With transition-state theory on optB88-vdW//r2SCAN+rVV10, we obtain for the reaction Mo(MeCp)(CO)2(NO) → Mo(MeCp)(CO)2(NO)* (between the inhibitors; Mo(MeCp)(CO)2(NO) = dicarbonyl(methylcyclopentadienyl)(nitrosyl)molybdenum) at a full inhibitor layer of bis(dimethylamino)dimethylsilane (bound by SiMe2(NMe2)2 → SiC4H12N* + C2H6N*; 1.1 per nm²) on bare TiN(100) (1.78 nm² cell, gas at 10 Pa) (remark: not checked against measurements; from a constrained structure, not a true saddle; its electronic state is in doubt; the top may be a constrained point on the way into the layer; the top may be too high; with estimated vibrations) a log10 of the net rate per site in s⁻¹ at 150 °C, ignoring competing reactions of -0.3, a log10 of the net rate per site in s⁻¹ at 250 °C, ignoring competing reactions of -0.4 and a log10 of the net rate per site in s⁻¹ at 350 °C, ignoring competing reactions of -1.0.